compound; space group; case; functional; result
triclinic Ca-Ni-Ga compound Ca3Ni2Ga3; P-1; neutral calcium monovacancy (14-fold site), 32-atom simulation cell; vdW-DF2; D(E) averaged from about 0.4 eV below to about 0.4 eV above EF 0.590 states/eV per atom
orthorhombic Ca2Co2BC; Imma; -; PBEsol; "D(E) averaged from about 0.4 eV below to about 0.4 eV above EF 0.496 states/eV per atom; E_mix (ref. CaCoC and CaCoB, both P4/nmm) 3.483 meV atom⁻¹"
tetragonal Zr-Zn compound Zr5Zn; P4/mmm; indium on the zinc site, 25% In doping; HSE03; D(E) averaged from about 0.4 eV below to about 0.4 eV above EF 1.020 states/eV per atom
ScRhPt2; P4/mmm; neutral Pt-on-Sc antisite, 32-atom cell; HSE06; D(E) averaged from about 0.4 eV below to about 0.4 eV above EF 0.656 states/eV per atom
rhombohedral Sc-Co-Al compound Sc2Co3Al; R-3m; neutral boron interstitial defect, 24-atom simulation cell; PBEsol; D(E) averaged from about 0.4 eV below to about 0.4 eV above EF 0.938 states/eV per atom
VIr8; I4/mmm; -; HSE06; D(E) averaged from about 0.4 eV below to about 0.4 eV above EF 0.718 states/eV per atom
trigonal TaTi2Sn2Se10 (tantalum titanium tin selenide); P3m1; -; optB88-vdW; D(E) averaged from about 0.4 eV below to about 0.4 eV above EF 0.341 states/eV per atom
tetragonal Sc-Ru-Ir compound Sc4RuIr3; I4/mmm; neutral ruthenium-on-iridium antisite defect (site 2 of 2), 32-atom simulation cell; SG4; D(E) averaged from about 0.4 eV below to about 0.4 eV above EF 0.365 states/eV per atom
orthorhombic Mg4Pd9AuP4 (magnesium palladium gold phosphide); Cmmm; mid pair; optPBE-vdW; D(E) averaged from about 0.4 eV below to about 0.4 eV above EF 0.250 states/eV per atom
Sc5NO5; C2/m; neutral O vacancy (site 3 of 3), 33-atom cell; HSE06; D(E) averaged from about 0.4 eV below to about 0.4 eV above EF 0.217 states/eV per atom
orthorhombic Sc-Cu-Ag compound Sc4Cu5Ag; Amm2; -; SG4; "D(E) averaged from about 0.4 eV below to about 0.4 eV above EF 0.657 states/eV per atom; E_mix (ref. Sc2Ag3 and Sc2Cu3, both I4/mmm) 17.09 meV atom⁻¹"
tetragonal Ti-Au-In compound TiAuIn2; P4/mmm; neutral gold monovacancy, 32-atom simulation cell; HSE06; D(E) averaged from about 0.4 eV below to about 0.4 eV above EF 0.481 states/eV per atom
orthorhombic Pd2NiSe4 (palladium nickel selenide); Imma; -; HSEsol; D(E) averaged from about 0.4 eV below to about 0.4 eV above EF 0.382 states/eV per atom
Ni5GeS2; I4/mmm; neutral Ni-on-Ge antisite, 32-atom cell; rVV10; "D(E) averaged from about 0.4 eV below to about 0.4 eV above EF 0.806 states/eV per atom; spin polarisation near the Fermi level -10.40 %; net spin magnetisation per cell 1.757 μ_B; maximum atom-resolved spin moment 0.807 μ_B"
Ba6FeCoC8; P-1; -; r2SCAN; "D(E) averaged from about 0.4 eV below to about 0.4 eV above EF 0.386 states/eV per atom; spin polarisation near the Fermi level -16.25 %; maximum atom-resolved spin moment 1.825 μ_B"
HfNiGa; P-62m; -; PBEsol; D(E) averaged from about 0.4 eV below to about 0.4 eV above EF 0.410 states/eV per atom